First-principles data

crystal	symmetry	case	functional	remark	mean electron effective mass [electron masses]
PbBi2Sb2Te7	P3m1	-	GLLB-SC	-	0.14
Ba2ZrPbO6	P4/mmm	+0.5% biaxial strain in the (110) plane	vdW-DF-C09	-	0.27
K2SnWO6	Fm-3m, cubic	-	r²SCAN	doubtful	1.88
Pb2TiZrO6	P4/mmm, tetragonal	-	PBE	doubtful	0.28
BaSrHf2O6	P4/mmm, tetragonal	+2.4% uniaxial strain along [110], other dimensions held	PBEsol	-	0.47
SnSiO4	Cmmm, orthorhombic	+2.25% shear strain between [001] and [010]	r²SCAN	-	0.30
Ge4SSe3	Pm, monoclinic	-1% biaxial strain in the (001) plane	LDA	-	0.22
HfO2	P4_2/nmc, tetragonal	-	GLLB-SC	-	0.97
KLaHf2O6	I-42m, tetragonal	-	PBEsol	doubtful	1.71
InAl4As4Sb	Imm2	-1.2% uniaxial strain along [100]	LDA	-	0.13
ScLuO3	P3m1, trigonal	-	WC	-	0.98
Al2TeSe	R3m, rhombohedral	-	RPBE	-	0.36
Sb2SSeI2	Pmn2_1, orthorhombic	-2.4% uniaxial strain along [010]	PBE+D3(BJ)	-	0.33
Ge3Si7	R3m	-0.8% biaxial strain in the (010) plane	PBEsol	doubtful: the gap is so narrow that the bands may be inverted	0.27
K4ZnAsP	R3m, rhombohedral	+1.5% uniaxial strain along [11-20]	r²SCAN	-	0.28
Pb2HfSnO6	P4/mmm	on the lattice of Pb2TiSnO6	LDA	doubtful	0.26